We ran PET-MAD-S 1.6 (machine-learned potential) on tetragonal MgAg2F8 (#97) and found that its C11 is 42.41 GPa, its C12 is 67.08 GPa, its C13 is 36.14 GPa, its C33 is 137.0 GPa and its C44 is 27.13 GPa.
We ran SevenNet-l3i5 (machine-learned potential) on Co3Zn4 (R-3m) (on the lattice of Ir3Zn4) (remark: doubtful: a control may not isolate what it is meant to, or may not be quite as described) and found that its C11 is 110.4 GPa, its C12 is 63.25 GPa, its C13 is 20.02 GPa, its C33 is 94.30 GPa and its C44 is 13.03 GPa.
We ran PBEsol on tetragonal FePt3Zn2 (#123) (remark: doubtful: the cell is unstable against strain in DFT) and found that its C11 is 177.6 GPa, its C12 is 244.6 GPa, its C13 is 170.1 GPa, its C33 is 319.7 GPa and its C44 is 86.98 GPa.
We ran SevenNet-l3i5+D3(BJ) (machine-learned potential) on trigonal Zn3SiSe2F6 (#164) and found that its C11 is 65.44 GPa, its C12 is 76.34 GPa, its C13 is 11.26 GPa, its C33 is 27.24 GPa and its C44 is -7.45 GPa.
When trigonal FeCoZn (#156) is calculated with PET-OMat-S (machine-learned potential), the C11 is 248.0 GPa, the C12 is 103.0 GPa, the C13 is 61.68 GPa, the C33 is 282.8 GPa and the C44 is 37.46 GPa.
We ran SevenNet-l3i5 (machine-learned potential) on hexagonal La3O (#182) and found that its C11 is 33.65 GPa, its C12 is 54.70 GPa, its C13 is 28.83 GPa, its C33 is 47.66 GPa and its C44 is 14.71 GPa.
We ran MACE-MPA-0 (machine-learned potential) on trigonal Rb2LiCrI6 (#164) and found that its C11 is 16.69 GPa, its C12 is 6.09 GPa, its C13 is 0.69 GPa, its C33 is 14.28 GPa and its C44 is 0.21 GPa.
When tetragonal Zn2InP2 (#139) is calculated with PET-OMAD-S (machine-learned potential), the C11 is 93.93 GPa, the C12 is 26.88 GPa, the C13 is 38.85 GPa, the C33 is 71.07 GPa and the C44 is -8.69 GPa.
We ran r2SCAN+rVV10 on trigonal Ga2SSe2 (#164) and found that its C11 is 77.51 GPa, its C12 is 97.42 GPa, its C13 is 10.88 GPa, its C33 is 35.19 GPa and its C44 is 2.25 GPa.
We ran PBEsol on cubic Cs2NpCl6 (#225) (remark: doubtful: the differences between the cells may be largely numerical noise or rounding) and found that its C11 is 14.38 GPa and its C12 is 8.07 GPa.
We ran rev-vdW-DF2 on hexagonal SnO (#186) (at the lattice parameters of PbO) and found that its C11 is 32.85 GPa, its C12 is 38.47 GPa, its C13 is 1.64 GPa, its C33 is 13.77 GPa and its C44 is 9.00 GPa.
We ran r2SCAN on Ba2La2O5 (P4/mmm) (remark: doubtful: the cell is unstable against strain in DFT) and found that its C11 is 113.8 GPa, its C12 is 116.8 GPa, its C13 is 57.14 GPa, its C33 is 79.36 GPa and its C44 is 17.49 GPa.
When LaC2 (Fm-3m) is calculated with MACE-MPA-0 (machine-learned potential), the C11 is 34.30 GPa, the C12 is 63.34 GPa and the C44 is -177.2 GPa.
We ran PBEsol+U on rhombohedral LiAlS2 (#166) (remark: doubtful: the cell is unstable against strain in DFT) and found that its C11 is 112.4 GPa, its C12 is 30.30 GPa, its C13 is 19.69 GPa, its C33 is 186.9 GPa and its C44 is -17.43 GPa.
When trigonal Cd5BeS3Se3 (#156) is calculated with SevenNet-l3i5 (machine-learned potential), the C11 is 6.69 GPa, the C12 is 96.19 GPa, the C13 is 37.15 GPa, the C33 is 96.92 GPa and the C44 is 11.33 GPa.
When rhombohedral Ru3Te2 (#155) is calculated with PET-OMat-S (machine-learned potential), the C11 is 187.3 GPa, the C12 is 144.5 GPa, the C13 is 80.19 GPa, the C33 is 214.5 GPa and the C44 is -157.3 GPa.